Computed values

Formula; Space group; Case; Functional; γ_surf [J/m^2]
(11-20)-oriented BaPt3 surface; R-3m; 4.5 Å film; r²SCAN; 1.38